Crystal; Symmetry; Theory; Remark; Energy difference ΔE with respect to the Pbcn phase [meV per atom]
quartz-type GeO2; -; PBE; doubtful; -39.35
AlTaO4; I4_1md, tetragonal; MACE-MPA-0+D3(BJ) (machine-learned potential); -; 28.15